Simulation summary

r²SCAN+rVV10 with HSE06 band edges gives a NaI(100) [Fm-3m]/SnF₃(100) [Fm-3m] stack a valence band offset of NaI with respect to SnF₃ of 1.89 eV and a conduction band offset of NaI with respect to SnF₃ of 2.39 eV. r²SCAN+rVV10 with HSE06 band edges gives a CdSiAs₂(110) [I-42d]/LaSF(001) [P4/nmm] stack a valence band offset of CdSiAs₂ with respect to LaSF of 2.10 eV and a conduction band offset of CdSiAs₂ with respect to LaSF of 1.20 eV. r²SCAN+rVV10 with HSE06 band edges gives a Ga₂AsP(100) [P-4m2] [zincblende (110)]/Pb₂ZrTiO₆(110) [I4mm] [perovskite (100)] stack a valence band offset of Ga₂AsP with respect to Pb₂ZrTiO₆ of 1.86 eV. r²SCAN+rVV10 with HSE06 band edges gives a BaZrO₃(100) [Pm-3m]/Ba₂CaWO₆(110) [I4/m] stack a valence band offset of BaZrO₃ with respect to Ba₂CaWO₆ of 0.324 eV and a conduction band offset of BaZrO₃ with respect to Ba₂CaWO₆ of 0.759 eV. r²SCAN+rVV10 with HSE06 band edges predicts that Pnma SrZrO3(010) on P42/nmc HfO2(001), fit 2 has a valence band offset of SrZrO₃ with respect to HfO₂ of 1.28 eV and a conduction band offset of SrZrO₃ with respect to HfO₂ of 0.283 eV. r²SCAN+rVV10 with HSE06 band edges gives a NaCl(100) [Fm-3m]/CuScO₂(11-20) [P6₃/mmc] stack a valence band offset of NaCl with respect to CuScO₂ of -2.52 eV and a conduction band offset of NaCl with respect to CuScO₂ of 0.510 eV. r²SCAN+rVV10 with HSE06 band edges gives a ZrO₂(210) [Pca2₁]/ZnO(11-20) [P6₃mc] stack a valence band offset of ZrO₂ with respect to ZnO of -0.181 eV and a conduction band offset of ZrO₂ with respect to ZnO of 2.80 eV. r²SCAN+rVV10 with HSE06 band edges predicts that a ZnO(11-20) [P6₃mc]/CdCN₂(11-20) [R-3m] stack has a valence band offset of ZnO with respect to CdCN₂ of -0.139 eV and a conduction band offset of ZnO with respect to CdCN₂ of -1.21 eV. r²SCAN+rVV10 with HSE06 band edges predicts that a NaF(100) [Fm-3m]/Sr₄As₂O(001) [I4/mmm] stack has a valence band offset of NaF with respect to Sr₄As₂O of -5.66 eV and a conduction band offset of NaF with respect to Sr₄As₂O of 1.43 eV. r²SCAN+rVV10 with HSE06 band edges gives an Al₂O₃(01-12) [R-3c]/TbN(100) [Fm-3m] stack (remark: 4f levels left out) a valence band offset of Al₂O₃ with respect to TbN of -3.06 eV and a conduction band offset of Al₂O₃ with respect to TbN of 4.41 eV. r²SCAN+rVV10 with HSE06 band edges gives a BN(0001) [P6₃/mmc]/BaSi₂O₅(100) [Pnma] stack a valence band offset of BN with respect to BaSi₂O₅ of -0.365 eV and a conduction band offset of BN with respect to BaSi₂O₅ of -1.53 eV. r²SCAN+rVV10 with HSE06 band edges gives a GaAs(100) [F-43m]/Ba₂SnO₄(001) [I4/mmm] stack a valence band offset of GaAs with respect to Ba₂SnO₄ of 2.90 eV and a conduction band offset of GaAs with respect to Ba₂SnO₄ of -0.212 eV. r²SCAN+rVV10 with HSE06 band edges gives a PbF₂(110) [Fm-3m]/SnF₃(110) [Fm-3m] stack, lattice match 2 a valence band offset of PbF₂ with respect to SnF₃ of -0.745 eV and a conduction band offset of PbF₂ with respect to SnF₃ of 0.712 eV. r²SCAN+rVV10 with HSE06 band edges predicts that a CaF₂(111) [Fm-3m]/RbHoS₂(0001) [R-3m] stack (remark: 4f levels left out) has a valence band offset of CaF₂ with respect to RbHoS₂ of -6.64 eV and a conduction band offset of CaF₂ with respect to RbHoS₂ of -0.307 eV. r²SCAN+rVV10 with HSE06 band edges predicts that F-43m BN(110) on F-43m GaN(110) has a valence band offset of BN with respect to GaN of 0.681 eV and a conduction band offset of BN with respect to GaN of 3.47 eV. r²SCAN+rVV10 with HSE06 band edges predicts that a Sr₂ZnN₂(001) [I4/mmm]/GeTe(100) [Fm-3m] stack has a valence band offset of Sr₂ZnN₂ with respect to GeTe of 0.00353 eV and a conduction band offset of Sr₂ZnN₂ with respect to GeTe of 1.34 eV. r²SCAN+rVV10 with HSE06 band edges predicts that a HfS₂(0001) [P-3m1]/MoSe₂(0001) [P6₃/mmc] stack has a valence band offset of HfS₂ with respect to MoSe₂ of -1.50 eV and a conduction band offset of HfS₂ with respect to MoSe₂ of -1.05 eV. r²SCAN+rVV10 with HSE06 band edges gives an AlN(11-20) [P6₃mc]/GaP(110) [F-43m] stack a valence band offset of AlN with respect to GaP of -2.22 eV and a conduction band offset of AlN with respect to GaP of 1.21 eV. r²SCAN+rVV10 with HSE06 band edges predicts that a CaF₂(110) [Fm-3m]/CaBr₂(110) [Pnnm] stack, lattice match 2 has a valence band offset of CaF₂ with respect to CaBr₂ of -2.94 eV and a conduction band offset of CaF₂ with respect to CaBr₂ of 0.666 eV. r²SCAN+rVV10 with HSE06 band edges predicts that a MgS(100) [Fm-3m]/HfZrO₄(001) [P-1] [baddeleyite (001)] stack has a valence band offset of MgS with respect to HfZrO₄ of 1.74 eV and a conduction band offset of MgS with respect to HfZrO₄ of 0.207 eV. r²SCAN+rVV10 with HSE06 band edges predicts that a SrGa₂Te₄(010) [Cccm]/BeS(111)B [F-43m] stack has a valence band offset of SrGa₂Te₄ with respect to BeS of 1.13 eV and a conduction band offset of SrGa₂Te₄ with respect to BeS of -2.10 eV. r²SCAN+rVV10 with HSE06 band edges predicts that a ZnGa₂S₄(100) [I-4]/ZnS(100) [F-43m] stack has a valence band offset of ZnGa₂S₄ with respect to ZnS of -0.222 eV and a conduction band offset of ZnGa₂S₄ with respect to ZnS of -0.0537 eV. r²SCAN+rVV10 with HSE06 band edges predicts that a SrF₂(110) [Fm-3m]/Ca₃WO₆(001) [P2₁/c] stack, lattice match 3 has a valence band offset of SrF₂ with respect to Ca₃WO₆ of -2.96 eV and a conduction band offset of SrF₂ with respect to Ca₃WO₆ of 1.49 eV. r²SCAN+rVV10 with HSE06 band edges predicts that P-4m2 AlGaAs2(100) [zincblende (110)] on I-43m Li3NbO4(110) has a valence band offset of AlGaAs₂ with respect to Li₃NbO₄ of 3.38 eV and a conduction band offset of AlGaAs₂ with respect to Li₃NbO₄ of -0.357 eV.